{"formula": "orthorhombic Pd₈In₂Bi", "sg": "Cmmm, no. 65", "case": "Cd incorporated on the In sublattice (Cd_In), sublattice concentration 1/6", "xc": "r²SCAN+SOC", "remark": "doubtful: it includes the strain energy of another functional's geometry", "substitutional energy [eV]": 0.81}
{"formula": "La2BiO2", "sg": "I4/mmm", "case": "Sn substituting for Bi, 1 in 5", "xc": "r2SCAN", "substitutional energy [eV]": 0.78}
{"formula": "tetragonal RhNiP", "sg": "P4/nmm, no. 129", "case": "Al incorporated on the Ni sublattice (Al_Ni), sublattice concentration 1/8", "xc": "AM05", "remark": "doubtful: it includes the strain energy of another functional's geometry", "substitutional energy [eV]": 1.80}
{"formula": "cubic CaGa₂O₄", "sg": "Fd3̄m, no. 227", "case": "Cd incorporated on the Ca sublattice (Cd_Ca), sublattice concentration 1/4", "xc": "r2SCAN", "substitutional energy [eV]": 3.48}
{"formula": "L12 Pt₃Ag", "case": "Zn incorporated on the Pt sublattice (Zn_Pt), sublattice concentration 1/24", "xc": "HSE06", "remark": "doubtful: it includes the strain energy of another functional's geometry", "substitutional energy [eV]": -1.15}
{"formula": "monoclinic MgTiTa₂O₈", "sg": "C2, no. 5", "case": "Nb incorporated on the Ti sublattice (Nb_Ti), sublattice concentration 1/4", "xc": "PBEsol", "substitutional energy [eV]": 2.19}
{"formula": "cubic Laves phase ZrCo₂", "case": "Hf incorporated on the Zr sublattice (Hf_Zr), sublattice concentration 1/8", "xc": "optB88-vdW", "remark": "doubtful: it includes the strain energy of another functional's geometry", "substitutional energy [eV]": -0.08}
{"formula": "LiCu2TaSe4", "sg": "P-42m", "case": "Hf substituting for Ta, 1 in 4", "xc": "MACE-MPA-0+D3(BJ) (machine-learned potential)", "substitutional energy [eV]": -0.25}
{"formula": "BaMgSiS4", "sg": "P21/m", "case": "Sb substituting for Mg, 1 in 4", "xc": "MACE-MPA-0 (machine-learned potential)", "substitutional energy [eV]": 3.31}
{"formula": "monoclinic Mg₃HgZn₂S₆", "sg": "Cm, no. 8", "case": "Au incorporated on the Mg sublattice (Au_Mg) (site 2 of 3), sublattice concentration 1/9", "xc": "HSE06", "substitutional energy [eV]": 4.51}
{"formula": "tetragonal NbCuIn₂", "sg": "P4/mmm, no. 123", "case": "Ti incorporated on the Nb sublattice (Ti_Nb), sublattice concentration 1/8", "xc": "PBEsol", "substitutional energy [eV]": -0.62}
{"formula": "tetragonal BaIr₂BP", "sg": "I4mm, no. 107", "case": "Ga incorporated on the B sublattice (Ga_B), sublattice concentration 1/5", "xc": "PET-OMAD-S (machine-learned potential)", "substitutional energy [eV]": -0.23}